AlH(CH₃)₂Cl* + TiCl₃* → Al(CH₃)₂Cl* + TiHCl₃* step on the (110) surface of Al₃Ti with Al termination | r2SCAN+rVV10//rev-vdW-DF2 (remark: this method puts whole depositions too far uphill; may include the slab's own magnetism; an adsorbate has partly split) | reaction energy at infinite separation of the adsorbed species -0.01 eV
the aqueous cleavage of the Si-C bond of Si(OH)3-CH2SiH3 (a cluster model of SiC or SiCO) by HF2⁻, 2 further explicit waters, etchant at 1 mol/L, associative path | LC-ωPBE-D3(BJ)/SMD//B3LYP-D4 (remark: this method missed its lab check; the change with temperature is unreliable) | base-10 logarithm of the per-bond Eyring rate in s⁻¹ at 80 °C and an etchant concentration of 1 mol L⁻¹ -13.0
Ru_6 on fully CH₃-terminated Si(111) (one CH₃ on each top Si atom), most stable cluster geometry obtained, surface reaction not included | r2SCAN+rVV10 (remark: this method missed its lab check; rests on an intact structure that is metastable against reacting with the surface) | energy required to break up into separate 3- and 3-atom clusters on the surface 5.72 eV
a single Ru adatom on diamond(111), with one H on each top C atom | r2SCAN+rVV10 (remark: this method missed its lab check on barriers; it has partly or wholly broken a bond of the surface; assumes that the spin changes freely along the path) | lowest hopping diffusion barrier 0.705 eV
amorphous InGaZnO₄ quenched at 3 K/ps, O atom (bonded to 2 In and 2 Zn at 1.97 to 2.17 Å), pristine, quenched model 7 | LAK on r2SCAN geometries (remark: such values missed their lab check; a learned potential made the glass) | nuclear quadrupole coupling constant C_Q of ¹⁷O 1.65 MHz
2H-MoS2 (space group P63/mmc), Be on Mo's site, in the growth that favours it most, with chemical potentials relative to the elements of -2.47 eV for Be and -2.97 eV for Mo | r2SCAN+rVV10 with HSE06 band edges (remark: not checked against measurements) | formation energy (charge +1, Fermi level at VBM) 4.30 eV | formation energy (charge 0, Fermi level at VBM) 4.26 eV | formation energy (charge -1, Fermi level at VBM) 4.70 eV | formation energy (charge -2, Fermi level at VBM) 5.71 eV | defect formation energy with E_F halfway between the VBM and CBM 3.96 eV
methylated a-SiO₂ slab modeling SiOCH, bearing 2.8 Si-CH₃ groups and 1.4 OH groups per nm², reaction Mo(cht)(CO)3 → Mo(cht)(CO)2* + CO (Mo(cht)(CO)3 = tricarbonyl(cycloheptatriene)molybdenum), in-plane cell area 1.45 nm² | optB88-vdW//r2SCAN+rVV10 (remark: not checked against measurements; one patch of a glass that a learned potential made; the slab may have a lower form) | E(adsorbed products) − E(separated reactants) 0.64 eV | E(separated products) − E(separated reactants) 0.86 eV | by-product desorption energy 0.22 eV
c-In₂O₃, complex of substitutional F on the O site and F in an interstitial position, charge +1, spin 1/2, about C1 symmetry, nucleus: In with 6 O at 2.08 to 2.26 Å, 2.16 Å from the atom with the most spin | HSE06 (remark: the isotropic part lacks core polarization) | smallest-magnitude principal component of the indium-115 hyperfine interaction -183 MHz | intermediate-magnitude principal value of the ¹¹⁵In hyperfine tensor -187 MHz | ¹¹⁵In hyperfine A-tensor eigenvalue with the largest absolute value -202 MHz
near-interfacial O_i defect in an a-HfO₂/a-In₃GaZn₂O₈ stack, 2.8 Å deep in the a-HfO₂ layer measured from interface 1, with bonds to 3 Hf and 1 O when charged +2, and to 3 Hf when charged -2 | HISS (remark: one site in one model; shallow levels aren't counted; includes a wider rearrangement of the stack; the defect moves or rebonds away from this site) | stable charge state at the VBM of amorphous In₃GaZn₂O₈ 2 e | stable defect charge for the Fermi level at the bottom of the conduction band of amorphous In₃GaZn₂O₈ -2 e
3R-Ta₂CS₂, cell and coordinates from the r²SCAN meta-GGA | PBEsol + Boltzmann transport with a constant mean free path (remark: not checked against measurements; without dispersion, so weakly bound layers or chains may lie too far apart) | transverse Lorentz-force magnetoresistance Δρ/ρ (mean over three axes, B × MFP = 100 T nm) 1.6 % | transverse Lorentz-force magnetoresistance Δρ/ρ (mean over three axes, B × MFP = 1000 T nm) 56 % | orbital Δρ/ρ (B ∥ I, three-axis average, Bℓ = 100 T nm) 0.85 % | orbital Δρ/ρ (B ∥ I, three-axis average, Bℓ = 1000 T nm) 24 %
all-amorphous Al₂O₃-on-InGaZnO₄ stack, Al atom (bonded to 3 O at 1.77 to 2.01 Å; 1.6 Å from the defect's centre; 3.7 Å into the amorphous Al2O3 from the interface) at an O vacancy (charge 0; 5.1 Å into the amorphous Al2O3 from the interface) in a stack | HSE06 ΔSCF (remark: atoms' shifts narrowly missed their lab check; one small model of the interface; the frozen core made Al's shifts 12% off in test molecules) | ΔBE(Al 2p) vs. the interior mean of defect-free amorphous Al₂O₃ -0.83 eV
(Y, Al) co-substituted perovskite SrTiO₃ (1 Y on Sr sites and 1 Al on Ti sites per 8 formula units), one quasi-random atomic arrangement, lattice vectors frozen at their stress-free values, symmetry P1, pseudo-cubic axes a, b, c from shortest to longest, one domain at 0 K | PBEsol (remark: the same calculation in r2SCAN+rVV10 missed its lab check; the cell is polar, so this may be a frozen ferroelectric's response; omits the quantum motion that keeps real SrTiO3 non-polar) | average total (electronic + ionic) dielectric constant 126 | total (electronic + ionic) dielectric constant along a 185 | static ε_r along b 107 | c-axis static κ 86.2
surface reaction OCHNCHO_ads → OCHNCO_ads + H_ads on single-crystal Cu(111) | RPBE//rev-vdW-DF2 (remark: not checked against measurements) | reaction energy at infinite separation of the adsorbed species 1.01 eV
bare β-Si₃N₄ (0001) surface, Cl atom (bonded to Zr) of intact adsorbed ZrCl4, θ = 0.67 nm⁻² | r2SCAN+rVV10 (remark: the surface is metastable, as it has a lower form) | Cl-Zr bond distance 2.39 Å | z coordinate relative to the highest non-hydrogen atom of the slab without adsorbate 3.2 Å
gas-phase ion-pair formation e⁻ + BH2(OEt) → BH(OEt)⁺ + H⁻ + e⁻ | CCSD(T)//ωB97X-D3(BJ) (remark: not checked against measurements) | E_th (thermochemical, 0 K) 9.86 eV
Al₃Ta (space group I4/mmm), (211) facet, outer planes as cut: Al/Al/Ta/Al at depths of 0.0/0.4/0.8/1.3 Å, axes: 3.8 × 3.8 × 8.6 Å | optB88-vdW//rev-vdW-DF2 (remark: not checked against measurements) | surface energy per unit area (at mid-range chemical potentials) 2.07 J/m2
gas-phase DI channel e⁻ + SeBr₄ → 2e⁻ + SeBr₃⁺ + Br | B2GP-PLYP-D3(BJ)//ωB97X-D3(BJ) (remark: not checked against measurements) | E_th (thermochemical, 0 K) 9.11 eV
undercoordinated Si atom (two bonds to O, one to Si, one dangling) near the boundary between SiO₂ and the (110) surface of Si₀.₇₅Ge₀.₂₅ strained to a Si substrate, 1.4 Å into the amorphous SiO2 from interface 1, total charge 0, reaction: Si• + HF → Si-F + H | r2SCAN (remark: one path at one site in one model; not checked against measurements) | initial-state energy relative to the isolated neutral dangling bond and gas-phase HF 0.20 eV | energy at the top of the minimum-energy path relative to the unreacted neutral dangling bond and isolated HF 0.98 eV | ΔE_FS vs. DB⁰ + HF(g) -0.75 eV | reaction energy ΔE_r with non-interacting reactants and non-interacting products -0.68 eV
hydrogen transfer to the surface (C₂H₅* → C₂H₄* + H*) on θ-CuAl₂(001) with Al termination and an initial O adatom density of 10.9 nm⁻², slab cell with a surface area of 1.46 nm² | rev-vdW-DF2 (remark: not checked against measurements; the surface itself rearranges; an adsorbed state may be short-lived; the layer rearranges into a higher form than its reference, and a lower one may exist; the layer has a lower arrangement that the search missed; may include a further rebuilding of the surface) | reaction energy at infinite separation of the adsorbed species 0.79 eV
free-standing α-PbO₂-type (Pbcn) SnO₂(110) slab with 3 cation layers, hkl relative to a 4.7 Å × 5.7 Å × 5.2 Å cell, unpassivated | r2SCAN+rVV10 (remark: not checked against measurements) | cation layer 1–2 spacing (surface layer = 1, avg. of both sides) 3.612 Å
PhSH adsorbed on bare Cu2O(111), adsorbed without dissociation, 0.81/nm² | HSE06-D3//r2SCAN+rVV10 (remark: not checked against measurements) | adsorption energy (negative if bound) -2.03 eV
TaSi₂ (space group P6₂22), Ni impurity, rich conditions defined by equilibrium with the elemental solids or by vacancy formation energies falling to zero, other intermetallic or compound phases disregarded | r2SCAN (remark: not checked against measurements) | activation energy for interstitial diffusion at equilibrium under Ta-rich conditions, referenced to the most stable site 3.69 eV | activation energy for interstitial diffusion at equilibrium under Si-rich conditions, referenced to the most stable site 3.00 eV
RuAl (space group Pm3̄m), one He atom captured by the Al monovacancy, 7 Al and 7 Ru around He, with one Ru hop giving V_Ru + Ru_Al | r2SCAN | q_Bader(He) -0.12 e | QTAIM atomic basin volume of He 5.5 Å3
gaseous [In(NEt2)3]2 | PBE0-D3(BJ) | shortest In–N bond distance between the central atom and a ligand 2.063 Å | longest In–N distance from central atom to ligand 2.259 Å | partial charge on the central In from IAO population analysis 0.96 e | Bader charge of the central In atom 1.65 e | M···M distance (M = central atom) 3.307 Å
amorphous 2:1:1 indium-gallium-zinc oxide, O atom (bonded to 1 In and 2 Ga; 2.85 Å from the defect) at interstitial H (charge -1; as H on metal; nearest metals In at 1.8 Å, Ga at 2.4 Å, In at 2.6 Å, In at 3.2 Å and Zn at 3.4 Å) | r2SCAN (remark: not checked against measurements; a learned potential made the glass; usually not the lowest form at this charge; includes a lasting rearrangement of the glass; without the cell's charged background, about 0.2 eV higher per unit of positive charge; with the core hole its sign may differ) | ΔE_B(O 1s, initial state) with respect to the pristine-film O average 0.26 eV | change in the atom's initial-state O 1s binding energy on introducing the defect 0.07 eV
the aqueous cleavage of the Ge-O bond of Ge(OH)2F-OSiH3 (a cluster model of SiGe's oxide) by F⁻, 3 further explicit waters, etchant at 1 mol/L, associative path | LC-ωPBE-D3(BJ)/SMD//B3LYP-D4 (remark: this method missed its lab check) | G(INT3, adduct) − G(separated reactants) at 25 °C 28.0 kJ/mol | ΔG(isolated reactants → Ge–O cleavage TS4) at 25 °C 33.2 kJ/mol | ΔG of the product complex vs. separated reactants (25 °C) -2.3 kJ/mol
O atom migration along the coincidence-matched Rh(111)/TiN(111) heterointerface with Ti-terminated TiN, coincidence-site match of 16:13 surface cells, θ = 13.9°, TiN strain -0.4%, -0.4% | RPBE (remark: the same calculation in r2SCAN missed its lab check; an idealized interface) | segregation energy referenced to the solute's lowest-energy site in bulk Rh (negative values favor segregation) -2.61 eV
(201)/[010] symmetric tilt GB of rutile TiO₂ | r2SCAN (remark: from thin grains and few k-points, so it can be tenths of an eV off; the two grains' band edges are offset, which narrows the gap; may depend on the cell's size) | highest occupied level vs. bulk VBM -0.10 eV | lowest unoccupied level minus the bulk CBM 0.12 eV
an isolated pair of neutral Zr and Sn atoms, lowest electronic state found, head-on collision, by centre-of-mass energy | scalar-relativistic MP2 (remark: not checked against measurements; less sure, as one determinant describes the pair poorly) | closest-approach distance at 3 eV 1.968 Å | closest-approach distance at 10 eV 1.765 Å | closest-approach distance at 3000 eV 0.4939 Å
clean α-Al₂O₃(0001) surface, Cl atom (bonded to Si, and to Al of the surface) of intact adsorbed SiHCl3, θ = 0.73 nm⁻² | r2SCAN+rVV10 (remark: at best metastable, as a reacted form is lower; a bond of the surface opens) | Cl-Si bond distance 2.36 Å | r(Cl_ads–Al_surf) 2.24 Å | z coordinate relative to the highest non-hydrogen atom of the slab without adsorbate 2.4 Å
bare Mo(110) surface, one impact of a neutral 5 eV H atom, incidence: normal, aim offset: 0.1 Å from the highest Mo, impact parameters: 0.10 Å (Mo, top) and 1.47 Å (Mo, 2.1 Å below top), slab: 0 K, depth origin: highest host atom (negative = above) | r2SCAN molecular dynamics (remark: one trajectory, not a mean; leaves out the loss to the electrons, which may be larger) | kinetic energy (KE) of the bombarding particle after 10.5 fs 5.95 eV
Pd₅Al₃ (space group Pbam), after r2SCAN structural relaxation, unit cell with c < a < b | HSE06 | ⟨v_F⟩ 6.19 ×10⁵ m/s